First-principles data

compound  symmetry  case  theory  result
Sc2SiO5  P21/c  -  r²SCAN  B0 125 GPa
spinel nickel germanate  -  temperature: 600  r²SCAN+U  relative weight of four-phonon processes in the scattering of heat-conducting phonons at 600 K (r2SCAN+U Boltzmann transport) 7.0 %; MFP above which phonons contribute half of κL at 600 K from the Boltzmann transport equation with r²SCAN+U 66.8 nm
MgZr(BO3)2  R-3  (01-12) surface  r²SCAN  surface energy 0.91 J m-2
monoclinic silver nickel fluoride AgNiF5  C2/c  (100) facet  r²SCAN+U  surface energy 0.38 J m-2
monoclinic tantalum oxide Ta6O  C2/m  -  r²SCAN  heat of formation -0.62 eV/atom
ternary skutterudite Ge3Ir2S3  -  -  G0W0@r²SCAN  onset of fast impact ionization (II) by conduction electrons in one-shot GW 4.36 eV; calculated G0W0 quasiparticle gap used in the ionisation rate calculation 1.56 eV; onset of fast hole impact ionization (II) in one-shot GW 5.0 eV; one-shot GW lifetime of electrons 15 eV above the bottom of the conduction band 0.58 fs
tetragonal Sc-Ir compound Sc3Ir2  I4/mmm  -  r²SCAN+rVV10, from the Fermi surface  average unscreened plasma frequency 3.58 eV
orthorhombic Y-Cu-Ga compound Y3Cu2Ga3  Cmcm  -  r²SCAN  electrical resistivity due to phonon scattering at room temperature in the direction of highest conductivity, calculated with r²SCAN 31.40 uOhm cm